Simulation summary

| compound | symmetry | case | theory | remark | result |
|---|---|---|---|---|---|
| c-elemental silicon | - | Tl_Si defect, defect charge of -1 | r2SCAN + T-matrix | not checked against measurements | phonon-scattering resonance frequency f_res 1.8 THz |
| formation of [Ti(C2O4)(OH)2(H2O)2] from [Ti(OH)4(H2O)2] and C2H2O4 in aqueous solution with release of 2 H2O | - | ligand, in any protonation state: oxalate | r2SCAN-D4/SMD//B3LYP-D4 with no outer waters | not checked against measurements, and ωB97M-V/SMD's mean absolute error on binding constants is 8.1 log units | log K at 25 °C 13.8 |
| low-cristobalite SiO2(101) carrying 4.9 single silanol (≡Si–OH) sites per nm² | - | etch step (*O)3SiF + COF2(g) → (*O)2SiF2 + *OCOF (COF2 breaking the Si-O back bond), simulation cell of 1.63 nm² | r2SCAN+rVV10 | charges from the smooth valence density | total Bader charge of the gas-derived atoms at the transition state -0.31 e; net charge of the gas-derived atoms from Bader analysis of the adsorbed product state -0.28 e |
| gas-phase reaction SeH(OSiMe3) → SeH + OSiMe3 | - | - | CCSD(T)//PBE0-D3(BJ) | not checked against measurements | ΔH_diss(298 K) of the bond 265.4 kJ mol⁻¹ |
| amorphous InGaZnO4 with 6.9 OH groups/nm² | - | C atom (bonded to 2 F, and to O and Ga of the surface) of intact adsorbed CF2, surface coverage 0.86 nm⁻² | HSE06 ΔSCF on r2SCAN+rVV10 geometries | not checked against measurements; one small patch, and a learned potential made the glass; the surface is metastable, as it has a lower form; a bond of the surface opens | C 1s BE shift from C with 2 bonded F neighbors in CF2 vapor -4.12 eV |
| non-polar orthorhombic (Pbcn) HfO2 with Zr on 50% of the cation sites, with the dopants filling adjacent cation planes in turn, normal to the polar phase's b axis | - | no applied stress or strain, modeled with a Hf16Zr16O64 cell | r2SCAN+rVV10 | not checked against measurements | relative energy with respect to the ferroelectric Pca2_1 phase 87.7 meV per formula unit |
| C–H bond cleavage in chemisorbed CH, leaving C and H adatoms on Ru(0001) | - | - | harmonic transition-state theory on rev-vdW-DF2 | this method missed its lab check on barriers | log10 of the rate constant of the forward reaction in s⁻¹ at 200 °C 5.2; log10 of the rate constant of the forward reaction in s⁻¹ at 300 °C 6.6; log10 of the rate constant of the forward reaction in s⁻¹ at 400 °C 7.6; common logarithm of the rate constant of the back reaction in s⁻¹ per site, at 300 °C and unit coverages 6.4 |
| Al | Fm-3m | cleavage through a sheet of W on Al sites in the (111) plane, 3.63 W per nm² or 1 per 4 primitive cells of the plane, neutral cell, cut between atomic planes 2.30 Å apart, with W on the relaxed surface after cleaving | r2SCAN | - | E_vac − E_F (of the face with W) 4.2 eV |
| HfRuGe | P-62m | r2SCAN structure | HSE06 | - | ballistic conductance per unit area across the (0001) plane 0.756 ×10¹⁵ S/m²; ballistic conductance per unit area across the (10-10) plane 0.158 ×10¹⁵ S/m²; ballistic conductance per unit area across the (11-20) plane 0.155 ×10¹⁵ S/m²; ballistic conductance per unit area across the (10-11) plane 0.649 ×10¹⁵ S/m² |
| MeSH adsorbed on amorphous HfO2 with 6.7 OH per nm² | - | molecular adsorption, coverage 0.84 nm⁻² | ωB97M-V//r2SCAN+rVV10 | not checked against measurements; one small patch, and a learned potential made the glass | adsorption energy (negative if bound) -0.89 eV |
| hydroxylated α-Al2O3(0001), with 15.3 bridging OH per nm² | - | reaction O-H* + SiMe3(NC4H8) → O-SiMe3* + pyrrolidine (first ligand exchange), 1.37 nm² cell | r2SCAN+rVV10 | - | ΔZPE‡ (transition state minus adsorbed state) 0.00 eV; ZPE(TS) − ZPE(separated reactants) -0.01 eV; zero-point vibrational contribution to ΔE_ads in the pre-reaction state -0.01 eV; zero-point vibrational contribution to the energy of reaction, from isolated reactants to isolated products 0.02 eV |
| reaction Co(EtCp)* + O* → Co* + cyclo[C(CH2CH3)(O)CHCHCHCH]* on Co(0001) | - | - | rev-vdW-DF2 | this method missed its lab check; a lower path, on which other bonds change too, may exist | activation energy E_a (reference: reactants adsorbed separately) 2.00 eV |
| GaAs(110) surface without adsorbates | - | reaction PH3(g) → PH2* + H* (dissociative adsorption; PH2 goes to the Ga atom and H to the As atom) at two top atoms that surface each other across a trough (bare Ga and bare As), A = 1.35 nm² per surface cell | rev-vdW-DF2//r2SCAN+rVV10 | not checked against measurements | E_ads of the unreacted molecule (negative = bound) -0.65 eV; E(product) − E(separated reactants) -0.16 eV |
| clean (110) surface of tungsten | - | reaction Hf(OtBu)4 → Hf(OtBu)3* + OtBu* (Hf(OtBu)4 = tetrakis(tert-butoxo)hafnium) at a full inhibitor layer of butanethiol (bound by BuSH → C4H9* + S* + ½ H2; 2.7 per nm²), less one molecule per cell,, 1.48 nm² supercell, gas pressure 10 Pa | transition-state theory on optB88-vdW//r2SCAN+rVV10 | not checked against measurements; from a constrained structure, not a true saddle; the inhibitors move aside, over an unknown barrier; with estimated vibrations | decadic logarithm of the rate coefficient in s⁻¹ for reaction out of the adsorbed state at 250 °C -2.3 |
| V_O defect in amorphous In-Ga oxide, In/Ga = 1/2 | - | simulation cell of 180 atoms, sample ID 8 | r2SCAN | a learned potential made the glass; not checked against measurements; corrected for the glass's own relaxation; a lower path may be missing | long-range migration barrier from the lowest-energy site, charge state +2 1.92 eV |
| bare Ir(111) | - | reaction ZnEt* → Zn* + Et* (further dissociation; following ZnEt2 → ZnEt* + Et*; the grafted Zn is bonded to three Ir of the surface), 1.02 nm² cell | r2SCAN+rVV10 | - | Bader charge on the reacting Ir atom in the transition state 0.06 e; Bader charge on the reacting Zn atom in the transition state 0.54 e; Bader charge on the reacting C atom in the transition state -0.13 e |